Simulation summary

crystal & space group & system & functional & average DOS within approximately ±0.2 eV of the Fermi level [states/eV per atom] \\
\hline
BaPdSn$_{2}$ & No. 63 & - & HSE06 & 0.416 \\
Sn$_{2}$Te$_{3}$ & No. 166 & -1.5% equibiaxial strain in (0001) & optB88-vdW & 0.499 \\